r2SCAN run on Li2SrAg2P2 [R-3m] finished: electronic density of states near the Fermi level (within about 0.4 eV) = 0.075 states/eV per atom
r2SCAN run on AuScBa(100) surface [P4/nmm], 12.0 Å film finished: mean distance to the closest neighbouring atom = 2.907 angstrom, extent of the slab's atomic coordinates along the surface normal = 10.23 angstrom, closest atom–atom distance = 2.658 angstrom
HSE06 run on NiAl2 [Immm] (remark: doubtful: it includes the strain energy of another functional's geometry) finished: ΔEf = -0.44 eV atom⁻¹
HSE06 run on GaNiPdMn(100) surface [I-4m2], 7.6 Å film finished: magnetic moment per atom = 1.25 μB per atom
r2SCAN run on Fe₅As(010) surface [Cmmm], 11.8 Å film finished: magnetic moment per atom = 2.31 μB per atom
PBEsol run on MgZn3SeTe3 [R3m], As substituting for Se, 1 in 4 finished: calculated largest Eg near the Fermi energy = 1.370 eV, calculated energy separation between the highest filled and lowest empty states = 0.000 eV
MVS run on CdBr2 [R-3m] (remark: doubtful) finished: direction-averaged hole mass mh (harmonic mean) = 1.381 m0
r2SCAN run on Cu₂Mg₂Ba₃Sb₄ [P-3m1], substitutional bismuth impurity at the antimony site (4-fold site), 1 in 16 finished: substitutional energy = 0.48 eV
PBEsol+DMFT run on CrP, (100) film, about 9 Å thick finished: highest long-lived on-site d-electron moment in the paramagnetic (PM) phase = 3.595 μ_B, max. d-shell μ_inst = 3.808 μ_B
vdW-DF2 run on Nb₅Te₄ [I4/m], substitutional zinc impurity at the niobium site (12-fold site), 1 in 25 (remark: doubtful: it includes the strain energy of another functional's geometry) finished: substitutional energy = -3.14 eV
HSE06+D3(BJ) run on Al₂Ga₆Se₅S₃ [P3m1] finished: calculated largest Eg near the Fermi energy = 1.782 eV, calculated energy separation between the highest filled and lowest empty states = 1.782 eV
PET-OMAD-S (machine-learned potential) run on Zn₂Pd₃Nb [P4/mmm] finished: bulk modulus = 167 GPa